{"formula": "CuMoNbTi", "sg": "Pmmm", "case": "2/2 SL", "xc": "DFT-PBEsol", "volume [Å³ per atom]": 15}
{"formula": "WVO4", "sg": "Pmn21", "case": "2/2 SL", "xc": "DFT (r2SCAN)", "volume [Å³ per atom]": 11}
{"formula": "In2SbAs", "sg": "P4/mmm", "case": "3/3 SL", "xc": "DFT-PBEsol", "volume [Å³ per atom]": 25}
{"formula": "BaBiN3", "sg": "Pm-3m", "xc": "DFT (r2SCAN)", "volume [Å³ per atom]": 17}
{"formula": "Hf2RuRh", "sg": "P4/mmm", "case": "4 + 4 superlattice", "xc": "DFT (r2SCAN)", "volume [Å³ per atom]": 17}
{"formula": "Al2Ag4SrBa", "sg": "C2/m", "case": "2/2 SL", "xc": "DFT-PBEsol", "volume [Å³ per atom]": 24}
{"formula": "HfCu3", "sg": "Pm-3m", "xc": "rMS-RPBEl", "volume [Å³ per atom]": 15}
{"formula": "AuPt8NiRu2", "sg": "Pmm2", "case": "2/2 SL", "xc": "PET-OMat-S (machine-learned potential)", "volume [Å³ per atom]": 15}
{"formula": "TaTi3", "sg": "Pmmn", "xc": "PET-OMAD-S (machine-learned potential)", "remark": "doubtful: it relaxed to a cell whose proportions differ from the given one's by over 8%", "volume [Å³ per atom]": 17}
{"formula": "TaTi", "sg": "P-3m1", "case": "4 + 4 superlattice", "xc": "DFT-PBEsol", "volume [Å³ per atom]": 17}
{"formula": "VMoGe4", "sg": "Cmmm", "case": "1 + 1 superlattice", "xc": "DFT (LDA)", "volume [Å³ per atom]": 14}
{"formula": "Al2Ag3Cu3", "sg": "P21/m", "case": "2/2 SL", "xc": "SevenNet-l3i5 (machine-learned potential)", "volume [Å³ per atom]": 15}